DFT results

mBJ+SOC predicts that the thallium mercury fluoride TlHgF3 [Pm-3m] has a theoretical smallest direct gap of 4.800 eV.

HSE06 gives SnSi7C2 [Cm] (+1.6% biaxial strain in the (001) plane) (remark: doubtful) a theoretical smallest direct gap of 0.820 eV.